{"compound": "rhombohedral EuHfZr2N4", "space_group": "R3m", "method": "r²SCAN", "bulk modulus B_0 [GPa]": 213}
{"compound": "hexagonal LiYAsH", "space_group": "P-6m2", "method": "r²SCAN", "theoretical density [g/cm3]": 4.91, "cohesive energy per atom [eV atom⁻¹]": 3.84}